First-principles data

We ran TASK on an O vacancy with 2 N in place of 2 O beside it near the interface of amorphous Al2O3 on bixbyite In2O3(001) (0.0 Å past interface 1 into the bixbyite In2O3) (remark: one site in one model; the defect moves or rebonds away from this site; includes a wider rearrangement of the stack; the same calculation in HSE06 missed its lab check) and found that its transition level above valence band of bixbyite In2O3 (+3/0) is 1.97 eV.